First-principles data

Compound & Space group & Theory & Remark & Aggregate shear-wave velocity V$_S$ [km/s] & Debye temperature from elastic constants [K] \\
\hline
orthorhombic SrAlGaS$_4$ & I222, #23 & HSE06 & - & 2.710 & 311.3 \\
monoclinic Bi$_4$SiGeO$_{10}$ & Cm, #8 & MACE-MPA-0 (machine-learned potential) & - & 2.338 & 312.4 \\
monoclinic NaLiCaBr$_4$ & Cm, #8 & PET-OMat-S (machine-learned potential) & - & 1.336 & 141.9 \\
FeCoPd4 & P4/mmm & PBEsol & - & 2.765 & 387.0 \\
LiMg3Rh4Zn4 & Cm & PET-MAD-S 1.6 (machine-learned potential) & - & 2.630 & 361.2 \\
ZnCd3SSe2Te & Amm2 & PBEsol & - & 1.748 & 195.1 \\
hexagonal Mn$_3$CdGe$_2$ & P6/mmm, #191 & r2SCAN & - & 2.550 & 324.9 \\
orthorhombic Ni$_2$PtAg$_5$ & Cmmm, #65 & r2SCAN & - & 1.801 & 243.6 \\
monoclinic Cu$_2$ZnSiS$_3$Se & Cm, #8 & PBEsol & - & 2.806 & 355.2 \\
orthorhombic Ba$_2$Sr$_2$SeTe$_3$ & Cmmm, #65 & PET-OMAD-S (machine-learned potential) & - & 1.956 & 193.6 \\
monoclinic Ta$_2$VRh$_3$Ni$_6$ & C2/m, #12 & PET-OMat-S (machine-learned potential) & - & 3.013 & 427.5 \\
orthorhombic Cu$_{21}$Si$_2$Ge & Immm, #71 & PET-MAD-S 1.6 (machine-learned potential) & - & 2.501 & 367.8 \\
tetragonal Zr$_3$TiNb$_2$Sb$_2$ & I4mm, #107 & r2SCAN & - & 2.858 & 347.2 \\
BeZnS2 & Pna21 & PBEsol & - & 3.679 & 478.9 \\
Cd4SnGe3As8 & C2 & PET-MAD-S 1.6 (machine-learned potential) & - & 2.231 & 250.3 \\
tetragonal Mg$_8$In$_6$AlCd & I4/mmm, #139 & MACE-MPA-0 (machine-learned potential) & - & 1.692 & 199.8 \\
V2CrCo & P4/mmm & r2SCAN & doubtful & 2.909 & 423.9 \\
Na6LaLuAs4 & C2/m & PET-OMAD-S (machine-learned potential) & - & 2.288 & 267.0 \\
orthorhombic Ir$_3$RhAl$_{12}$ & Imm2, #44 & PET-MAD-S 1.6 (machine-learned potential) & - & 3.023 & 405.1 \\
monoclinic Ba$_2$H$_2$Br$_3$Cl & Pm, #6 & PET-MAD-S 1.6 (machine-learned potential) & - & 1.623 & 178.3 \\
tetragonal Mg$_2$YSc$_3$Pd$_6$ & I4mm, #107 & r2SCAN & - & 2.235 & 286.5 \\
tetragonal Cr$_2$Co$_5$NiS$_8$ & I$\bar{4}$m2, #119 & PET-OMat-S (machine-learned potential) & - & 2.303 & 297.9 \\
monoclinic NaLi$_3$Mn$_2$Br$_4$Cl$_4$ & Pm, #6 & HSE06 & - & 1.927 & 223.4 \\
tetragonal CsRbPdH$_4$ & I$\bar{4}$m2, #119 & HISS & - & 1.300 & 151.7 \\